Computed values

Zr$_2$Sc$_3$N$_4$ in R-3m by r²SCAN → enthalpy of formation -1.9 eV per atom
HfAgCuRb$_2$Te$_4$ in C222 by PBEsol → enthalpy of formation -0.7 eV per atom
YZr5In6 in Immm by optPBE-vdW (remark: doubtful: it includes the strain energy of another functional's geometry) → enthalpy of formation -0.3 eV per atom
MgBaF$_4$ in Cmc2$_1$ by HSE06 → enthalpy of formation -3.9 eV per atom
InRh$_2$Ba in R-3m by r2SCAN+SOC (remark: doubtful: it includes the strain energy of another functional's geometry) → enthalpy of formation -0.4 eV per atom
Y$_5$LaP$_6$ in C2/m by r²SCAN → enthalpy of formation -1.9 eV per atom
RhIrY$_5$O$_{12}$ in C2 by optPBE-vdW (remark: doubtful: it includes the strain energy of another functional's geometry) → enthalpy of formation -2.9 eV per atom
α-Nb$_3$Br$_8$ by LDA (remark: doubtful: it includes the strain energy of another functional's geometry) → enthalpy of formation -1.3 eV per atom
Mg$_2$SeI$_2$ in R-3m by rev-vdW-DF2 → enthalpy of formation -1.3 eV per atom
AgIn3Sb2Te2 in P-4m2 by HSE06 → enthalpy of formation -0.3 eV per atom
SnAl$_4$GeTe$_2$ in I-4 by BEEF-vdW → enthalpy of formation -0.1 eV per atom
BaCa3Se4 in P4/mmm by HSE06 → enthalpy of formation -2.2 eV per atom
Hf$_4$Mg$_4$SbAs$_3$ in Amm2 by PET-OMat-S (machine-learned potential) → enthalpy of formation -0.5 eV per atom
Ga$_3$In$_3$S$_2$Te$_4$ in Cm, free-standing 2D crystal, 1L nanosheet by MS-PBEl (remark: doubtful: it includes the strain energy of another functional's geometry) → enthalpy of formation -0.4 eV per atom
Na$_2$GeS$_3$ in P2$_1$/c by PBEsol+D3(BJ) (remark: doubtful: it includes the strain energy of another functional's geometry) → enthalpy of formation -0.9 eV per atom
SrPtZn in Pnma by r²SCAN → enthalpy of formation -0.8 eV per atom